(101) surface of α-cristobalite SiO2 with 4.9 Q³ silanols/nm², band of the rock of CH3 bonded to two Al (the lower in wavenumber of 2 such; one mode per cell) at the reacting site after the step O-SiMe3* + Al2Me6 → O-Al2Me5* + SiMe4 (earlier: SiMe3(NMe2) binds at O-H and loses NMe2 as HNMe2), 1.6 nm² cell
functional: r2SCAN+rVV10
remark: such values missed their lab check in r2SCAN+rVV10; the product may have lower forms
harmonic frequency: 813 cm^-1